elementary step SiCl₂I* → SiClI* + Cl* at the Ni/Si-terminated (111) surface of NiSi; RPBE//rev-vdW-DF2 (remark: not checked against measurements; the surface itself rearranges; a bond is so stretched that an adsorbate may be little more than its pieces); reaction energy relative to isolated adsorbed species, without coadsorbate interactions -0.61 eV